Calculated properties

crystal, system, theory, remark, result
polar o-phase (Pca21) HfO₂ (010) film with 6 layers of metal ions and vacuum on both sides, "polar axis ∥ c, double-sided HCl adsorption at 1 per 26 Å² per face", HSE06 on r2SCAN+rVV10 geometries, not checked against measurements; sensitive to the arrangement of H; the k-mesh can miss a band edge, "electron affinity (from the bulk band edge, mean of both faces) 3.14 eV"
"hydroxylated anatase TiO₂(001), with 4.7 terminal OH per nm²", "etch step *Ti + *OH + HF(g) + NH3(g) → *Ti-F + H2O(g) + NH3(g) (HF turning OH into H2O, with NH3 as the proton's relay), simulation cell with a 1.28 nm² cross-section parallel to the surface", r2SCAN+rVV10, not checked against measurements; a barrierless path may exist; a higher saddle may lie on the way; the saddle covers only a later part of the step, "activation barrier (from the start of the path) 0.14 eV; transition-state energy (relative to the separated reactants) -1.70 eV; overall barrier (largest rise from any state to a later one, desorption included) 1.45 eV"